First-principles data

We ran PBEsol ΔSCF on r2SCAN+rVV10 geometries on a surface Ga atom (bonded to 4 O; 1.7 Å below the adsorbate-free surface's top heavy atom) beside the adsorbed product of the step O-In(acac)2* + H2O → O-In(OH)(acac)* + Hacac (earlier: In(acac)3 binds at O-H and loses acac as Hacac) on a-InGaZnO4 with OH coverage of 6.9 nm⁻² (coverage 0.86 per nm²) (remark: its lab check passed, but had no case like this; one small patch, and a learned potential made the glass; the surface is metastable, as it has a lower form; the product may have lower forms) and found that its Ga 2p3/2 chemical shift referenced to the substrate's own Ga 2p3/2 line is -0.10 eV.